* Nb3VGa2C2 [P3m1, No. 156], (11-20) surface, film thickness 4.6 Å: DFT (PBEsol) workfunction 3.81 eV
* In2TeMoO8 [Cmmm, No. 65], (100) surface, film thickness 10.1 Å: r²SCAN+SOC workfunction 6.80 eV
* Sc3MnC3 [Cmcm, No. 63], (001) surface, film thickness 7.0 Å: HSE06 hybrid DFT workfunction 3.56 eV
* NiCu, (001) slab, roughly 12 Å in thickness, outermost Cu sites occupied by Ru: r2SCAN meta-GGA workfunction 4.89 eV
* V9Ir [C2/m], (010) surface, 6.3 Å film: HSE06 hybrid DFT workfunction 4.95 eV
* Ti3SiO [Cmcm, No. 63], (110) surface, film thickness 9.0 Å: r2SCAN meta-GGA workfunction 3.66 eV
* Y3RuIn3Ge2 [P-62m, No. 189], (10-10) surface, film thickness 18.8 Å: DFT (PBEsol) workfunction 3.32 eV
* Au2Cu8Ge, (100) slab, ca. 13 Å thick, in the ordered crystal's own setting, outermost Au sites occupied by Hg: HSE06 hybrid DFT workfunction 4.63 eV
* CoPt8 [I4/mmm, No. 139], (110) surface, film thickness 11.7 Å: r2SCAN meta-GGA workfunction 5.54 eV
* RhNi4 [I4/mmm, No. 139], (101) surface, film thickness 10.0 Å: DFT (PBEsol) workfunction 4.73 eV
* Sc5As4S [I4/m, No. 87], (100) surface, film thickness 8.5 Å: HSE06 hybrid DFT workfunction 3.73 eV
* MnRuCoGa [F-43m, No. 216], (110) surface, film thickness 6.1 Å: DFT (PBEsol) workfunction 4.70 eV
* Ti3NSe [Cmcm, No. 63], (110) surface, film thickness 9.2 Å: mBEEF workfunction 3.64 eV
* Sc3RhNi2 [P4/mmm, No. 123], (110) surface, film thickness 8.9 Å: DFT-LDA workfunction 3.44 eV
* Ti2PtCuAl2 [P-6m2], (11-20) surface, 6.5 Å film: MS-B86bl workfunction 4.57 eV
* MnGa12 [Im-3, No. 204], (001) surface, film thickness 11.2 Å: r2SCAN meta-GGA (remark: doubtful) workfunction 4.21 eV
* ScPd2Ga [P6_3/mmc, No. 194], (10-10) surface, film thickness 3.7 Å: DFT (PBEsol) workfunction 3.97 eV
* SrNiCu2 [R-3m, No. 166], (10-10) surface, film thickness 3.6 Å: DFT (PBEsol) workfunction 4.15 eV
* SrCa2Ga2 [I4/mmm, No. 139], (100) surface, film thickness 14.5 Å: SCAN+rVV10 workfunction 2.83 eV
* ordered In0.5Ga0.5Bi [C2/m, No. 12], (110) surface, film thickness 12.8 Å: DFT (PBEsol) workfunction 4.06 eV
* ordered Ba0.5Sr0.5 [Fd-3m, No. 227], (311) surface, film thickness 11.5 Å: DFT (PBEsol) workfunction 2.48 eV
* RhPt3Pd3 [R-3, No. 148], (0001) surface, film thickness 9.0 Å: r2SCAN meta-GGA workfunction 5.40 eV
* Y2Cu2GeSn [P3m1, No. 156], (11-20) surface, film thickness 8.7 Å: DFT-LDA (remark: doubtful) workfunction 3.65 eV
* TaIrCo [P63/mmc], (10-10) surface, 14.6 Å film: vdW-DF-cx workfunction 3.97 eV